crystal; space group; theory; remark; excess enthalpy over a mechanical mixture of C222 In3Ga3As2Sb4 and C222 Al3Ga3As2Sb4 [meV/atom]
monoclinic Al2InGa3As2Sb4; C2; r2SCAN+D3(BJ)-ATM+SOC; doubtful: it includes the strain energy of another functional's geometry; 7.059